Calculated properties

When MgHg2Cd2Te5 [I-4m2, No. 119] is calculated with AMSET without the carriers' screening of phonons (r²SCAN's bands fitted to HSE06's, with spin-orbit coupling), the relative contribution of polar optical phonons to electron scattering in the pure crystal at 600 K is 97 %, the AMSET n-type PF_best/PF_worst at 600 K and the optimal doping for the best axis is 1.2, the (S²σ)_max along the best-performing axis (n-type, T = 600 K, AMSET) is 3.9 μW/(cm K²), the electrical conductivity σ calculated with AMSET for 10¹⁹ cm⁻³ electron doping at 600 K is 276 S/cm and the μn from AMSET at 600 K and 10¹⁹ electrons/cm³ is 172 cm²/Vs.